Task: estimate the r²SCAN+rVV10 result for a free-standing (101) film of 8 cation layers cut from tetragonal (P42/nmc) HfO2 (indexed on a 3.6 × 3.6 × 5.2 Å cell, with 4 × (O replaced by 2 F) on each face per 45 Å² cell) (remark: not checked against measurements; it may have no barrier to the lower form; only metastable).
Answer: mean M–(μ_3-O) bond distance on the face with the higher vacuum energy level 2.07 angstrom, mean atoms-in-molecules (AIM) charge per O atom bonded to 3 cations at the face whose vacuum level lies higher -1.28 e, mean M–(μ_4-O) bond distance on the face with the higher vacuum energy level 2.23 angstrom and mean atoms-in-molecules (AIM) charge per O atom bonded to 4 cations at the face whose vacuum level lies higher -1.32 e

Task: estimate the r²SCAN+rVV10 result for an unsupported 8-cation-layer Hf0.5Zr0.5O2 (-101) slab cleaved from the monoclinic P21/c phase (Hf and Zr occupying alternate planes, O adatoms in a peroxide configuration, 3 per side per 35 Å² surface cell) (remark: not checked against measurements).
Answer: average bond length of 3-fold coordinated surface O 2.09 angstrom, ⟨q_Bader⟩ of surface O_3c -1.28 e, mean bond length of peroxide O bound to 1 cation (at the surface) 1.99 Å, mean Bader charge of peroxide O bound to 1 cation (at the surface) -0.54 e, mean bond length of peroxide O bound to 2 cations (at the surface) 2.21 Å and mean Bader charge of peroxide O bound to 2 cations (at the surface) -0.64 e

Q: What does r²SCAN+rVV10 give for a free-standing (101) film of 2 cation layers cut from tetragonal (P42/nmc) ZrO2 (indexed on a 3.6 × 3.6 × 5.2 Å cell, bare) (remark: not checked against measurements)?
A: The average bond length of 3-fold coordinated surface O is 2.23 angstrom, the ⟨q_Bader⟩ of surface O_3c is -1.35 e, the average bond length of 4-fold coordinated surface O is 2.20 angstrom and the ⟨q_Bader⟩ of surface O_4c is -1.32 e.